First-principles data

α-quartz GeO2 in P3121, Al on Ge's site next to P on Ge's site, charge +1, spin 1/2, about C1 symmetry, nucleus: Al with 4 O at 1.69 to 1.85 Å, part of the defect, 1.85 Å from the atom with the most spin by DD-PBE0 on HSE06 geometries (remark: HSE06, which gave the structure, may spread the hole too far) -> net spin on the atom (in its Voronoi cell) -0.011 electrons
an O vacancy with added H near the interface of amorphous Hf0.5Zr0.5O2 on amorphous SiO2, 0.3 Å into the amorphous Hf0.5Zr0.5O2 from interface 1 by r²SCAN (remark: one site in one model; not checked against measurements) -> binding energy (positive if bound) relative to a free H atom (charge +1 before and after) 4.08 eV, binding energy (positive if bound) relative to a free H atom (charge 0 before and after) 2.05 eV